First-principles data

Q: What does r2SCAN+SOC give for TiAg4 (space group No. 12)?
A: The near-Fermi-level density of states (DOS, window half-width ≈ 0.4 eV) is 0.707 states/eV per atom.

Q: What does BEEF-vdW give for MnNi5Sb (space group No. 123)?
A: The near-Fermi-level density of states (DOS, window half-width ≈ 0.4 eV) is 0.867 states/eV per atom, the spin polarisation in the vicinity of the Fermi level is 22.14 % and the maximum atom-resolved spin moment is 3.250 μ_B.

Task: estimate the DFT-HSE06 result for CaIrNi (space group No. 12).
Answer: near-Fermi-level density of states (DOS, window half-width ≈ 0.4 eV) 0.467 states/eV per atom

Q: What does PBEsol+D3(BJ) give for neutral Vac_Ba in BaCaGa2Si2 (space group No. 194) (36-atom supercell)?
A: The near-Fermi-level density of states (DOS, window half-width ≈ 0.4 eV) is 0.353 states/eV per atom.

Task: estimate the DFT-HSE06 result for Nb substituting for Ta (site 2 of 3) in TiTa5C3 (space group R3) (1 in 20).
Answer: near-Fermi-level density of states (DOS, window half-width ≈ 0.4 eV) 0.304 states/eV per atom

Q: What does DFT-r2SCAN give for CaCo3V4O12 (space group No. 204) (remark: doubtful)?
A: The near-Fermi-level density of states (DOS, window half-width ≈ 0.4 eV) is 0.460 states/eV per atom and the spin polarisation in the vicinity of the Fermi level is 80.67 %.

Task: estimate the DFT-PBEsol result for a neutral Ru-on-Pd antisite (5-fold site) in La2Pd3RuGe4 (space group P-4m2) (30-atom cell).
Answer: near-Fermi-level density of states (DOS, window half-width ≈ 0.4 eV) 0.535 states/eV per atom

Task: estimate the DFT-HSE06 result for Mg_Hg in RhHg2 (space group No. 123) (1 out of 16).
Answer: near-Fermi-level density of states (DOS, window half-width ≈ 0.4 eV) 0.284 states/eV per atom

Task: estimate the DFT-r2SCAN result for Fe substituting for Ni in Y2IrNi (space group P4/mmm) (1 in 8).
Answer: near-Fermi-level density of states (DOS, window half-width ≈ 0.4 eV) 0.572 states/eV per atom, spin polarisation in the vicinity of the Fermi level -11.07 % and maximum atom-resolved spin moment 2.246 μ_B

Q: What does optB88-vdW give for Pt7Cu (space group No. 225)?
A: The near-Fermi-level density of states (DOS, window half-width ≈ 0.4 eV) is 1.170 states/eV per atom.

Task: estimate the DFT-PBEsol result for neutral Va_Ga in VFeCoGa (space group No. 216) (32-atom supercell).
Answer: near-Fermi-level density of states (DOS, window half-width ≈ 0.4 eV) 0.866 states/eV per atom, spin polarisation in the vicinity of the Fermi level 28.92 %, net spin magnetization integrated over the cell 4.787 μ_B and maximum atom-resolved spin moment 0.464 μ_B

Task: estimate the DFT (LDA) result for neutral Bi_As in Pd5BiAs (space group No. 123) (28-atom supercell).
Answer: near-Fermi-level density of states (DOS, window half-width ≈ 0.4 eV) 0.515 states/eV per atom

Task: estimate the DFT-HSE06 result for Ag_Rh in Rh3Pt (space group No. 221) (1 out of 24).
Answer: near-Fermi-level density of states (DOS, window half-width ≈ 0.4 eV) 1.000 states/eV per atom

Task: estimate the DFT-PBEsol result for Mo6Co (space group No. 139).
Answer: near-Fermi-level density of states (DOS, window half-width ≈ 0.4 eV) 1.021 states/eV per atom, spin polarisation in the vicinity of the Fermi level -9.79 % and maximum atom-resolved spin moment 1.111 μ_B

Task: estimate the DFT-HSE06 result for Br substituting for S in Ag3SF2 (space group C2/m) (1 in 5).
Answer: near-Fermi-level density of states (DOS, window half-width ≈ 0.4 eV) 0.162 states/eV per atom

Task: estimate the DFT-PBEsol result for a neutral Ag vacancy (site 2 of 3) in Ag5F6 (space group C2/m) (33-atom cell).
Answer: near-Fermi-level density of states (DOS, window half-width ≈ 0.4 eV) 0.483 states/eV per atom

Q: What does PBEsol+U give for Hf_Am in RbAmCO5 (space group No. 194) (1 out of 6) (remark: doubtful)?
A: The near-Fermi-level density of states (DOS, window half-width ≈ 0.4 eV) is 0.075 states/eV per atom and the spin polarisation in the vicinity of the Fermi level is 4.62 %.

Task: estimate the r2SCAN+D3(BJ) result for Br_Te in 1T-hafnium(IV) telluride (1 out of 18).
Answer: near-Fermi-level density of states (DOS, window half-width ≈ 0.4 eV) 0.266 states/eV per atom

Task: estimate the DFT-HSE06 result for Cl_Fe (site 2 of 2) in 6H-BaFeO3 (space group No. 194) (1 out of 6).
Answer: near-Fermi-level density of states (DOS, window half-width ≈ 0.4 eV) 0.000 states/eV per atom, net spin magnetization integrated over the cell 21 μ_B and maximum atom-resolved spin moment 4.141 μ_B

Task: estimate the DFT-PBEsol result for neutral Vac_Pt in MgTiPtPd (space group No. 216) (32-atom supercell).
Answer: near-Fermi-level density of states (DOS, window half-width ≈ 0.4 eV) 0.756 states/eV per atom

Q: What does DFT (LDA) give for Zn_Ni (next to 9 Ni and 3 Sn) in Ni5Sn (space group No. 155) (1 out of 20) (remark: doubtful: the average over energy may be far from the value at the Fermi level itself, and can even change the other way)?
A: The near-Fermi-level density of states (DOS, window half-width ≈ 0.4 eV) is 1.327 states/eV per atom.

Q: What does DFT (LDA) give for a neutral V-on-Ti antisite in TiV2N (space group P4/nmm) (32-atom cell)?
A: The near-Fermi-level density of states (DOS, window half-width ≈ 0.4 eV) is 0.831 states/eV per atom.

Task: estimate the DFT-HSE06 result for neutral Vac_Sb in Ti5TaSb2 (space group No. 115) (32-atom supercell).
Answer: near-Fermi-level density of states (DOS, window half-width ≈ 0.4 eV) 0.869 states/eV per atom

Q: What does DFT-HSE06 give for neutral Co_Rh in CaRhCoP2 (space group No. 119) (25-atom supercell)?
A: The near-Fermi-level density of states (DOS, window half-width ≈ 0.4 eV) is 0.318 states/eV per atom, the spin polarisation in the vicinity of the Fermi level is 13.96 %, the net spin magnetization integrated over the cell is 7.654 μ_B and the maximum atom-resolved spin moment is 1.480 μ_B.